DFT results

HSE06 hybrid DFT predicts that a slab model of the (100) surface of PdPb₂ intermetallic (approximately 14 Å thick, with Ge on the outermost Pb sites) has a calculated bandgap energy of 0.0 eV.

HISS gives Al₆PAs₅ (space group C2, monoclinic) a calculated bandgap energy of 2.3 eV.

HSE06 hybrid DFT predicts that Ir₂Pt₂Ni₃ intermetallic (space group C2/m, monoclinic) has a calculated bandgap energy of 0.0 eV.

HSE06 hybrid DFT predicts that Cd4HgSeTe4 (space group Imm2) has a calculated bandgap energy of 1.0 eV.

HSE06 hybrid DFT gives the (11-20) surface of Y2ScN3 (space group P-3m1) (8.4 Å film) a calculated bandgap energy of 1.0 eV.

DD-RSH-CAM gives PbHgMg₄Se₄Te₂ (space group Cm, monoclinic) a calculated bandgap energy of 2.0 eV.

TM predicts that the tetragonal Na₃SbS₄ (100) surface (10.6 Å thick film) has a calculated bandgap energy of 2.4 eV.

HISS predicts that In₄PAs₃ (space group Pmn2₁, orthorhombic) has a calculated bandgap energy of 0.9 eV.

DFT (PBEsol) predicts that the (010) facet of MgZnS₂ (magnesium zinc sulfide) (space group Pnma, orthorhombic) (9.1 Å thick film) has a calculated bandgap energy of 2.4 eV.

HSE06 hybrid DFT gives the (11-20) surface of SrHOI (space group P63mc) (10.5 Å film) a calculated bandgap energy of 4.7 eV.

HSE06 hybrid DFT gives the Ti₆N₂O (10-10) surface (space group P-31m, trigonal) (4.5 Å thick film) a calculated bandgap energy of 0.0 eV.

HSE06 hybrid DFT gives the (100) facet of ZrTa₂C (zirconium tantalum carbide) (space group Cmmm, orthorhombic) (4.8 Å thick film) a calculated bandgap energy of 0.0 eV.

HISS gives a slab model of the (0001) surface of MgAg₃ intermetallic (approximately 7 Å thick, with Cd on the outermost Ag sites) a calculated bandgap energy of 0.0 eV.

HSE06 hybrid DFT gives the (010) surface of VAu (space group P21/m) (5.5 Å film) a calculated bandgap energy of 0.0 eV.

r2SCAN50 predicts that MgCd₃S₄ (magnesium cadmium sulfide) (space group P-4m2, tetragonal) has a calculated bandgap energy of 5.0 eV.

HISS+SOC predicts that the (010) facet of MgCdSe₂ (magnesium cadmium selenide) (space group Cm, monoclinic) (10.6 Å thick film) has a calculated bandgap energy of 3.1 eV.

r2SCAN meta-GGA predicts that the (10-10) facet of MoNiAs (molybdenum nickel arsenide) (space group P-62m, hexagonal) (10.3 Å thick film) has a calculated bandgap energy of 0.0 eV.

DFT (PBEsol) predicts that the (110) facet of MnFe₂Ga intermetallic (space group Fm-3m, cubic) (6.0 Å thick film) (remark: not the ground state) has a calculated bandgap energy of 0.0 eV.

HSE06 hybrid DFT gives Rb2SrCr2O8 (space group R-3m) a calculated bandgap energy of 4.5 eV.

HSE12 gives Zr3RuO (space group Cmcm) a calculated bandgap energy of 0.0 eV.

DFT-LDA predicts that ScTaRuFe (space group F-43m) has a calculated bandgap energy of 0.0 eV.

When bulk CdTe (phase not stated) is measured, the band gap is 1.44 eV (300 K, direct; zincblende and wurtzite not distinguished). BLYP gives the (101) facet of CdTe (cadmium telluride) (space group P4₂/mnm, tetragonal) (11.9 Å thick film) a calculated bandgap energy of 1.4 eV.

HSE06 hybrid DFT predicts that the (100) facet of Mn₅Ge (manganese germanide) (space group Cmmm, orthorhombic) (5.6 Å thick film) has a calculated bandgap energy of 0.0 eV.

Experimentally, bulk SiSe2 (phase not stated) has a band gap of 2.4 eV. DFT-LDA predicts that a sheet of SiSe2 (space group P-4m2) (1 layer) has a calculated bandgap energy of 1.0 eV.

r2SCAN meta-GGA predicts that CrNi5 (space group Amm2) has a calculated bandgap energy of 0.0 eV.

DFT-LDA predicts that SnGeS₂Se₂ (space group Cm, monoclinic) has a calculated bandgap energy of 0.3 eV.

As measured, bulk Ca (phase not stated) has a band gap of 0 eV (metallic, no gap). HSE06 hybrid DFT gives the hcp Ca (0001) surface (12.8 Å thick film) a calculated bandgap energy of 0.0 eV.

evGW@r2SCAN predicts that BaCdOS (space group P63mc) has a calculated bandgap energy of 3.4 eV.

MS1 gives the (101) facet of Nb₈Au intermetallic (space group I4/mmm, tetragonal) (12.7 Å thick film) a calculated bandgap energy of 0.0 eV.

r2SCAN meta-GGA gives Cu₂CrSe₄ (copper chromium selenide) (space group I-42m, tetragonal) a calculated bandgap energy of 0.2 eV.

HSE06 hybrid DFT gives the SnCdAsSb (010) surface (space group Cc, monoclinic) (13.4 Å thick film) a calculated bandgap energy of 1.0 eV.

MS-B86bl gives DyCuSb2 (space group P4/nmm) a calculated bandgap energy of 0.0 eV.